Calculated properties

Ag1 Cu1 O4 Sr2 (space group P4/mmm), p-type conduction
functional: r2SCAN with spin–orbit coupling
remark: The undoped crystal's own electrons and holes change the coefficient by 10 μV/K or more up to 10²¹ per cm³ at 300 K, up to 10²¹ at 600 K and up to 10²¹ at 900 K, and the second set's often at heavier doping and lower temperature too. Those values hang on the overlap, and on giving electrons and holes the same relaxation time. r2SCAN can close a real gap. HSE06 gives these bands no gap
highest power factor over relaxation time (300 K): 0.90 ×10¹⁰ W/(m K² s)
highest power factor over relaxation time (600 K): 3.5 ×10¹⁰ W/(m K² s)
highest power factor over relaxation time (900 K): 6.4 ×10¹⁰ W/(m K² s)

Ba1 F1 S2 Sc1 (space group P4/mmm), p-type conduction
functional: r2SCAN with spin–orbit coupling
highest power factor over relaxation time (with a coefficient of at least 100 microvolt per K, 300 K): 4.7 ×10¹⁰ W/(m K² s)
highest power factor over relaxation time (with a coefficient of at least 100 microvolt per K, 600 K): 18 ×10¹⁰ W/(m K² s)